Calculated properties

## Fe$_{4}$CoB$_{3}$ (iron cobalt boride) (Cmcm)
DFT (r2SCAN) results
net moment: 1.33 μB/atom

## intermetallic TaMn$_{2}$Fe$_{6}$ (Imm2)
DFT (r2SCAN) results
net moment: 1.83 μB/atom

## BeNiO$_{2}$ (beryllium nickel oxide) (P2/m)
hybrid DFT (HSE06) results
net moment: 0.00 μB/atom

## Fe$_{2}$UO$_{6}$ (iron uranium oxide) (P-31m)
DFT (r2SCAN) results
net moment: 0.00 μB/atom

## HgSc5Cr5F30 (#38)
r2SCAN+U results
net moment: 0.00 μB/atom

## AcMnN$_{2}$ (actinium manganese nitride) (Cmce)
DFT (r2SCAN) results
net moment: 0.00 μB/atom

## Al$_{2}$SnO$_{5}$ (aluminum tin oxide) (P2$_{1}$/c)
r2SCAN+rVV10 results
net moment: 0.00 μB/atom

## Li$_{2}$NbF$_{6}$ (lithium niobium fluoride) (P-31m)
DFT (r2SCAN) results
remark: the magnetic order is undecided
net moment: 0.11 μB/atom

## Co$_{2}$RuO$_{4}$ (cobalt ruthenium oxide) (Imm2)
DFT (r2SCAN) results
net moment: 0.00 μB/atom

## Ni$_{2}$ZrGe (nickel zirconium germanide) (P6$_{3}$/mmc)
DFT (r2SCAN) results
remark: the magnetic order is undecided
net moment: 0.07 μB/atom

## BaNiTiO4 (I4/mmm)
r2SCAN+U results
net moment: 0.00 μB/atom

## Al$_{3}$BC$_{3}$ (P6$_{3}$/mmc)
DFT (r2SCAN) results
net moment: 0.00 μB/atom